Calculated properties

Q: What does G0W0@ωB97X-D3(BJ)//ωB97X-D3(BJ) give for gaseous AlMe(NH3) (name: ammine(methyl)aluminium) (remark: not checked against measurements)?
A: The binding energy of occupied level 2 (counted from the highest, with levels of like energy grouped) is 10.5 eV, the binding energy of occupied level 3 (counted from the highest, with levels of like energy grouped) is 13.2 eV, the binding energy of occupied level 4 (counted from the highest, with levels of like energy grouped) is 14.2 eV, the binding energy of occupied level 5 (counted from the highest, with levels of like energy grouped) is 18.2 eV, the binding energy of occupied level 6 (counted from the highest, with levels of like energy grouped) is 21.2 eV and the binding energy of occupied level 7 (counted from the highest, with levels of like energy grouped) is 29.2 eV.

Task: estimate the G0W0@ωB97X-D3(BJ)//ωB97X-D3(BJ) result for gaseous Te(OH)(OMe) (name: hydroxo(methoxo)tellurium) (remark: not checked against measurements).
Answer: binding energy of occupied level 2 (counted from the highest, with levels of like energy grouped) 10.9 eV, binding energy of occupied level 3 (counted from the highest, with levels of like energy grouped) 11.3 eV, binding energy of occupied level 4 (counted from the highest, with levels of like energy grouped) 12.6 eV, binding energy of occupied level 5 (counted from the highest, with levels of like energy grouped) 13.1 eV, binding energy of occupied level 6 (counted from the highest, with levels of like energy grouped) 14.8 eV and binding energy of occupied level 7 (counted from the highest, with levels of like energy grouped) 15.6 eV

Q: What does G0W0@ωB97X-D3(BJ)//ωB97X-D3(BJ) give for gaseous Bi(SiH3)3 (name: tris(silyl)bismuth) (remark: not checked against measurements)?
A: The binding energy of occupied level 2 (counted from the highest, with levels of like energy grouped) is 9.6 eV, the binding energy of occupied level 3 (counted from the highest, with levels of like energy grouped) is 12.3 eV, the binding energy of occupied level 4 (counted from the highest, with levels of like energy grouped) is 12.8 eV, the binding energy of occupied level 5 (counted from the highest, with levels of like energy grouped) is 13.1 eV, the binding energy of occupied level 6 (counted from the highest, with levels of like energy grouped) is 16.6 eV and the binding energy of occupied level 7 (counted from the highest, with levels of like energy grouped) is 17.6 eV.

Task: estimate the G0W0@ωB97X-D3(BJ)//ωB97X-D3(BJ) result for gaseous MgCpBr (name: bromo(cyclopentadienyl)magnesium) (remark: not checked against measurements).
Answer: binding energy of occupied level 2 (counted from the highest, with levels of like energy grouped) 10.3 eV, binding energy of occupied level 3 (counted from the highest, with levels of like energy grouped) 11.3 eV, binding energy of occupied level 4 (counted from the highest, with levels of like energy grouped) 13.6 eV, binding energy of occupied level 5 (counted from the highest, with levels of like energy grouped) 14.1 eV, binding energy of occupied level 6 (counted from the highest, with levels of like energy grouped) 14.2 eV and binding energy of occupied level 7 (counted from the highest, with levels of like energy grouped) 18.0 eV

Task: estimate the G0W0@ωB97X-D3(BJ)//ωB97X-D3(BJ) result for gaseous SnCl3(dmae) (name: trichloro(2-dimethylaminoethoxo)tin) (remark: not checked against measurements).
Answer: binding energy of occupied level 2 (counted from the highest, with levels of like energy grouped) 10.9 eV, binding energy of occupied level 3 (counted from the highest, with levels of like energy grouped) 10.9 eV, binding energy of occupied level 4 (counted from the highest, with levels of like energy grouped) 11.3 eV, binding energy of occupied level 5 (counted from the highest, with levels of like energy grouped) 11.6 eV, binding energy of occupied level 6 (counted from the highest, with levels of like energy grouped) 11.8 eV and binding energy of occupied level 7 (counted from the highest, with levels of like energy grouped) 12.1 eV

Task: estimate the G0W0@ωB97X-D3(BJ)//ωB97X-D3(BJ) result for gaseous AlH3(NHMe2) (name: (dimethylamine)trihydridoaluminium) (remark: not checked against measurements).
Answer: binding energy of occupied level 2 (counted from the highest, with levels of like energy grouped) 11.6 eV, binding energy of occupied level 3 (counted from the highest, with levels of like energy grouped) 13.7 eV, binding energy of occupied level 4 (counted from the highest, with levels of like energy grouped) 14.5 eV, binding energy of occupied level 5 (counted from the highest, with levels of like energy grouped) 15.2 eV, binding energy of occupied level 6 (counted from the highest, with levels of like energy grouped) 16.5 eV and binding energy of occupied level 7 (counted from the highest, with levels of like energy grouped) 17.3 eV

Q: What does G0W0@ωB97X-D3(BJ)//ωB97X-D3(BJ) give for gaseous Al(acac)3 (name: tris(acetylacetonato)aluminium) (remark: not checked against measurements)?
A: The binding energy of occupied level 2 (counted from the highest, with levels of like energy grouped) is 9.7 eV, the binding energy of occupied level 3 (counted from the highest, with levels of like energy grouped) is 11.0 eV, the binding energy of occupied level 4 (counted from the highest, with levels of like energy grouped) is 11.2 eV, the binding energy of occupied level 5 (counted from the highest, with levels of like energy grouped) is 11.9 eV, the binding energy of occupied level 6 (counted from the highest, with levels of like energy grouped) is 12.4 eV and the binding energy of occupied level 7 (counted from the highest, with levels of like energy grouped) is 12.5 eV.

Q: What does G0W0@ωB97X-D3(BJ)//ωB97X-D3(BJ) give for gaseous AlCpCl2 (name: dichloro(cyclopentadienyl)aluminium) (remark: not checked against measurements)?
A: The binding energy of occupied level 2 (counted from the highest, with levels of like energy grouped) is 10.1 eV, the binding energy of occupied level 3 (counted from the highest, with levels of like energy grouped) is 11.1 eV, the binding energy of occupied level 4 (counted from the highest, with levels of like energy grouped) is 11.4 eV, the binding energy of occupied level 5 (counted from the highest, with levels of like energy grouped) is 11.7 eV, the binding energy of occupied level 6 (counted from the highest, with levels of like energy grouped) is 12.0 eV and the binding energy of occupied level 7 (counted from the highest, with levels of like energy grouped) is 12.8 eV.

Task: estimate the G0W0@ωB97X-D3(BJ)//ωB97X-D3(BJ) result for gaseous ZnH(NiPr2) (name: (diisopropylamido)hydridozinc) (remark: not checked against measurements).
Answer: binding energy of occupied level 2 (counted from the highest, with levels of like energy grouped) 10.4 eV, binding energy of occupied level 3 (counted from the highest, with levels of like energy grouped) 11.7 eV, binding energy of occupied level 4 (counted from the highest, with levels of like energy grouped) 11.7 eV, binding energy of occupied level 5 (counted from the highest, with levels of like energy grouped) 12.0 eV, binding energy of occupied level 6 (counted from the highest, with levels of like energy grouped) 12.5 eV and binding energy of occupied level 7 (counted from the highest, with levels of like energy grouped) 12.6 eV